When H2PO4⁻ attack on the Si-O bond of Si(OH)2-O in the Si(OH)2O(SiH2O)4 ring, a cluster model of SiO2, in water (with 3 extra explicit water molecules and 1 M etchant, via an associative route) is calculated with ωB97M-V/SMD//B3LYP-D4 (remark: this method missed its lab check), the Gibbs energy of the reactant complex relative to the separated reactants (25 °C) is 10.4 kJ/mol, the Gibbs energy of the first transition state relative to the separated reactants (Si-O forms, 25 °C) is 31.6 kJ/mol, the Gibbs energy of the intermediate relative to the separated reactants (adduct, 25 °C) is 26.4 kJ/mol, the Gibbs energy of the second transition state relative to the separated reactants (Si-O breaks and H transfer, 25 °C) is 49.8 kJ/mol and the Gibbs energy of the product complex relative to the separated reactants (25 °C) is 4.1 kJ/mol.